First-principles data

Calculations on CaMgPH [R-3m] with TPSS yield an effective mass of electrons of 0.51 m₀.

With DFT (r2SCAN), we obtain for Sr2Bi2O2Se3 [C2/m] (+3% biaxial strain in the (001) plane, other dimensions held) (remark: doubtful) an effective mass of electrons of 0.33 m₀.

With DFT (r2SCAN), we obtain for rhombohedral Cd5S4Se [R3m] (under biaxial strain of -0.5% in the (0001) plane) an effective mass of electrons of 0.14 m₀.

With mBJ, we obtain for orthorhombic Cs3NbO4 [Imm2] (under biaxial strain of +1.5% in the (001) plane) an effective mass of electrons of 0.65 m₀.